First-principles data

a-SiO2 with a surface OH coverage of 4.1 per nm², reaction O-H* + RuCp2 → O-Ru(C5H5)* + CpH (RuCp2 = bis(cyclopentadienyl)ruthenium) at a full inhibitor layer of (dimethylamino)trimethylsilane (bound by SiMe3(NMe2) + H* → SiC3H9* + C2H7N; 2.8 per nm²), less one molecule per cell,, surface cell area 1.45 nm²; r2SCAN+rVV10 (remark: one patch of a glass that a learned potential made; the slab has a lower form); length of the reacting H–C bond in the transition-state structure: 1.36 Å; length of the reacting Ru–O bond in the transition-state structure: 2.22 Å; length of the reacting O–H bond in the transition-state structure: 1.25 Å; shortest reacting Ru–C distance at the TS (of 5): 2.22 Å; longest reacting Ru–C distance at the TS (of 5): 2.99 Å
bare Ru(0001), reaction [C6H5N]H* + Ru(dmpd)2 → [C6H5N]Ru(dmpd)* + Hdmpd (Ru(dmpd)2 = bis(2,4-dimethylpentadienyl)ruthenium) at a full inhibitor layer of aniline (bound by aniline → C6H6N* + ½ H2; 1.9 per nm²), 1.57 nm² cell; r2SCAN+rVV10 (remark: a spectator ligand has slipped on or left its metal); length of the reacting H–C bond in the transition-state structure: 1.35 Å; length of the reacting Ru–N bond in the transition-state structure: 2.17 Å; length of the reacting N–H bond in the transition-state structure: 1.44 Å; shortest reacting Ru–C distance at the TS (of 5): 2.07 Å; longest reacting Ru–C distance at the TS (of 5): 2.94 Å
a-HfO2 with a surface OH coverage of 6.7 per nm², reaction O-H* + HfCpCl3 → O-HfCl3* + CpH (HfCpCl3 = trichloro(cyclopentadienyl)hafnium) at a full inhibitor layer of (dimethylamino)trimethylsilane (bound by SiMe3(NMe2) + H* → SiC3H9* + C2H7N; 2.5 per nm²), less one molecule per cell,, surface cell area 1.19 nm²; r2SCAN+rVV10 (remark: one patch of a glass that a learned potential made); length of the reacting H–C bond in the transition-state structure: 1.34 Å; length of the reacting Hf–O bond in the transition-state structure: 2.01 Å; length of the reacting O–H bond in the transition-state structure: 1.36 Å; shortest reacting Hf–C distance at the TS (of 5): 2.53 Å; longest reacting Hf–C distance at the TS (of 5): 3.62 Å
amorphous Si3N4 surface with 4.3 NH2 nm⁻² and 4.3 NH nm⁻², reaction N-H* + Ru(EtCp)2 → N-Ru(EtCp)* + EtCpH (Ru(EtCp)2 = bis(ethylcyclopentadienyl)ruthenium) at a full inhibitor layer of dichlorodimethylsilane (bound by SiMe2Cl2 + H* → SiC2H6Cl* + HCl; 2.6 per nm²), less one molecule per cell,, surface cell area 1.16 nm²; r2SCAN+rVV10 (remark: one patch of a glass that a learned potential made; the slab has a lower form); length of the reacting H–C bond in the transition-state structure: 1.38 Å; length of the reacting Ru–N bond in the transition-state structure: 2.18 Å; length of the reacting N–H bond in the transition-state structure: 1.36 Å; shortest reacting Ru–C distance at the TS (of 5): 2.17 Å; longest reacting Ru–C distance at the TS (of 5): 3.05 Å
a-TiO2 with a surface OH coverage of 4.1 per nm², reaction O-H* + Ru(EtCp)2 → O-Ru(EtCp)* + EtCpH (Ru(EtCp)2 = bis(ethylcyclopentadienyl)ruthenium) at a full inhibitor layer of butanethiol (bound by BuSH + OH* → C4H9S* + H2O; 2.7 per nm²), surface cell area 1.46 nm²; r2SCAN+rVV10 (remark: an unconfirmed saddle; one patch of a glass that a learned potential made); length of the reacting H–C bond in the transition-state structure: 1.45 Å; length of the reacting Ru–O bond in the transition-state structure: 2.16 Å; length of the reacting O–H bond in the transition-state structure: 1.22 Å; shortest reacting Ru–C distance at the TS (of 5): 2.16 Å; longest reacting Ru–C distance at the TS (of 5): 3.09 Å
a-Al2O3 with a surface OH coverage of 7.2 per nm², reaction O-H* + AlMe3 → O-AlMe2* + CH4 (AlMe3 = trimethylaluminium) at a full inhibitor layer of (dimethylamino)trimethylsilane (bound by SiMe3(NMe2) + H* → SiC3H9* + C2H7N; 2.7 per nm²), less one molecule per cell,, surface cell area 1.11 nm²; r2SCAN+rVV10 (remark: one patch of a glass that a learned potential made; the slab has a lower form); length of the reacting H–C bond in the transition-state structure: 1.45 Å; length of the reacting Al–O bond in the transition-state structure: 2.88 Å; length of the reacting O–H bond in the transition-state structure: 1.19 Å; length of the reacting Al–C bond in the transition-state structure: 2.11 Å
hydroxylated ZrO2(-111) in the monoclinic phase, with 4.5 bridging OH/nm², reaction O-H* + Ru(tmm)(CO)3 → O-Ru(CO)3(tmm·H)* (Ru(tmm)(CO)3 = tricarbonyl(trimethylenemethane)ruthenium) at a full inhibitor layer of aniline (bound by aniline + OH* → C6H6N* + H2O; 2.3 per nm²), less one molecule per cell,, surface cell area 1.33 nm²; r2SCAN+rVV10 (remark: other bonds change too); length of the reacting H–C bond in the transition-state structure: 1.45 Å; length of the reacting Ru–O bond in the transition-state structure: 2.76 Å; length of the reacting O–H bond in the transition-state structure: 1.29 Å; length of the reacting Ru–C bond in the transition-state structure: 2.32 Å
Cu2O(100) with 5.6 bridging OH/nm² (model of native copper oxide), reaction O-H* + Ru(tmm)(CO)3 → O-Ru(CO)3(tmm·H)* (Ru(tmm)(CO)3 = tricarbonyl(trimethylenemethane)ruthenium) at a full inhibitor layer of acetylacetone (enol) (bound by Hacac + OH* → C5H7O2* + H2O; 2.8 per nm²), less one molecule per cell,, surface cell area 1.43 nm²; r2SCAN+rVV10; length of the reacting H–C bond in the transition-state structure: 1.44 Å; length of the reacting Ru–O bond in the transition-state structure: 2.20 Å; length of the reacting O–H bond in the transition-state structure: 1.18 Å; length of the reacting Ru–C bond in the transition-state structure: 3.26 Å